Computed values

1. zinc blende gallium monophosphide, migration of the Br interstitial, 1+ charge state: HSE06 (remark: not checked against measurements) migration energy E_m for 3D transport 1.09 eV
2. rutile titanium(IV) oxide (space group No. 136), migration of the As interstitial, 5+ charge state: HSE06 (remark: The test that the top is a first-order saddle didn't settle) migration energy (E_m) parallel to [0 0 1] 0.59 eV
3. fluorite-type calcium difluoride, migration of the O interstitial, neutral charge state: r2SCAN (remark: this method missed its lab check) migration energy E_m for 3D transport 0.35 eV
4. diamond-cubic elemental silicon, diffusion of Si-site S via Si vacancies, neutral charge state: HSE06 (remark: By r2SCAN's final energies the form with 2 unpaired electrons is 0.03 eV lower, but its own barrier failed a test; By HSE06's final energies the form with 2 unpaired electrons is 0.12 eV lower, but its own barrier failed a test; this method missed its lab check) migration energy E_m for 3D transport 2.03 eV
5. zinc blende boron nitride, migration of the Ca interstitial, 2+ charge state: r2SCAN (remark: In r2SCAN a form with the displaced host atom further from the guest, or the host further rearranged, lies up to 0.3 eV below the lowest compact form; this method missed its lab check) migration energy E_m for 3D transport 2.24 eV
6. rutile germanium(IV) oxide (space group No. 136), migration of the F interstitial, 1- charge state: r2SCAN migration energy (E_m) parallel to [0 0 1] 0.10 eV, upper bound on the 3D migration barrier 1.50 eV
7. hexagonal lanthanum sesquioxide (space group No. 164), migration of the Co interstitial, 1+ charge state, unpaired electrons: 2: HSE06 barrier to migration along the (0 0 1) plane 0.96 eV
8. Ge (space group Fd-3m), Sb migration by the interstitial mechanism, diamond-cubic, charge +1: r2SCAN migration barrier for 3D percolation 0.80 eV